Calculated properties

Crystal, Space group, System, Method, Remark, A_iso(¹⁷⁷Hf) [MHz], ¹⁷⁷Hf dipolar HFC A_dip (A∥ = A_iso + 2A_dip) [MHz]
monoclinic HfO2, P21/c, "Lu-F pair (Lu_Hf–F_O), charge -1, spin 1/2, on the O site with 3 Hf at a mean 2.08 Å, about C1 symmetry, nucleus: Hf with 7 O at 2.07 to 2.25 Å, 3.2 Å from the atom with the most spin", r²SCAN on HSE06 geometries, "hardly checked against measurements for such a metal; the orbital term is left out, and may be large; the isotropic part lacks core polarization", -25.4, 5.13